crystal	symmetry	system	theory	remark	result
Pb3HfNb2O9	No. 65	-	BLYP	-	DOS near E_F (about ±0.4 eV) 0.332 states/eV per atom
Pd5CuSn2	Pmm2	-	r2SCAN	doubtful: it includes the strain energy of another functional's geometry	E_form -0.44 eV/atom
cubic Cs2AgInCl6	-	+1.5% biaxial strain in the (001) plane	PBE	-	total energy per atom referenced to zero strain 0.945 meV atom⁻¹; mean biaxial stress (tension positive) 0.299 GPa
Mn9InGa2	P-62m	+1% biaxial strain in the (0001) plane	PBEsol	doubtful	lattice constant a 4.550 angstrom; lattice parameter c 8.024 angstrom; ρ 8.641 g/cm3; average distance from each atom to its closest neighbor 2.451 angstrom; shortest In–neighbor distance in the first coordination shell 2.627 angstrom; longest In–neighbour distance in the first coordination sphere 2.653 angstrom